Simulation summary

Within optB86b-vdW, promethium tin iodide (Pm2SnI2) (R-3m) is found to have a barrier to sliding of 1.47 meV/Å².
Within r2SCAN+rVV10, Cd1 I2 O2 Pb2 (C2/m) is found to have a barrier to sliding of 6.54 meV/Å² and a barrier to sliding, at the harder gap if there are two of 6.54 meV/Å².
1T-HfS2 (P-3m1) was studied in r2SCAN+rVV10, where its barrier to sliding equals 2.25 meV/Å² and its barrier to sliding, at the harder gap if there are two equals 2.25 meV/Å².
Within r2SCAN+rVV10, thorium telluride (ThTe3) (P21/m) is found to have a barrier to sliding of 2.71 meV/Å² and a barrier to sliding, at the harder gap if there are two of 2.71 meV/Å².
ordered AlSe0.5S0.5 (R3m) was studied in rev-vdW-DF2, where its barrier to sliding equals 1.15 meV/Å² and its barrier to sliding, at the harder gap if there are two equals 1.15 meV/Å².
C1 S2 Ta2 (R3m) was studied in r2SCAN+rVV10, where its barrier to sliding equals 1.41 meV/Å².
Within r2SCAN+rVV10, Cd2 Cl2 O1 (P-3m1) is found to have a barrier to sliding of 1.07 meV/Å² and a barrier to sliding, at the harder gap if there are two of 1.07 meV/Å².
Within optB86b-vdW, beta-GeSe2 (P21/c) is found to have a barrier to sliding of 5.59 meV/Å² and a barrier to sliding, at the harder gap if there are two of 5.59 meV/Å².
Within r2SCAN+rVV10, La2GeI2 (R-3m) is found to have a barrier to sliding of 1.28 meV/Å².
Within r2SCAN+rVV10, hafnium tantalum selenide (HfTaSe4) (C2/m) is found to have a barrier to sliding of 2.63 meV/Å².
LaSnI (C2/m) was studied in r2SCAN+rVV10, where its barrier to sliding equals 1.06 meV/Å² and its barrier to sliding, at the harder gap if there are two equals 1.06 meV/Å².
I2 Sc2 Si1 (R-3m) was studied in r2SCAN+rVV10, where its barrier to sliding equals 1.16 meV/Å².